Q: What does GGA-PBEsol give for Al5N3As2 (C2)?
A: The softest optical mode frequency at q = 0 (negative if unstable) is 148.8 cm^-1.

Q: What does GGA-PBEsol give for In7PAs4Sb2 (R3m) (+4.5% biaxial strain parallel to (10-10))?
A: The mean atomic volume is 31 Å³ per atom.

Q: What does LAK give for B20 CrSi (-1.5% biaxial strain parallel to (111))?
A: The DOS near E_F (about ±0.2 eV) is 0.893 states/eV per atom.

Task: estimate the PET-OMat-S (machine-learned potential) result for LaMn2Si2N (Cmmm).
Answer: E_form -0.6 eV atom⁻¹